ZnSiAsSb [Cc] by r2SCAN -> hole mass (harmonic mean over directions) 0.150 m_e
NaCaAlH$_6$ (sodium calcium aluminum hydride) [F-43m] by PBEsol -> hole mass (harmonic mean over directions) 0.484 m_e, shear modulus (Hill average) 29.49 GPa, Young's modulus (Hill average) 71.19 GPa, elastic constant C11 76.97 GPa, elastic constant C12 22.22 GPa
NaCdTeI [R3m] by mTASK (remark: doubtful) -> hole mass (harmonic mean over directions) 0.459 m_e
Ca$_4$Zr$_3$PbO$_{12}$ (calcium zirconium lead oxide) [Im-3m] by BEEF-vdW -> hole mass (harmonic mean over directions) 1.377 m_e, shear modulus (Hill average) 73.55 GPa, Young's modulus (Hill average) 188.4 GPa, elastic constant C11 285.2 GPa, elastic constant C12 71.94 GPa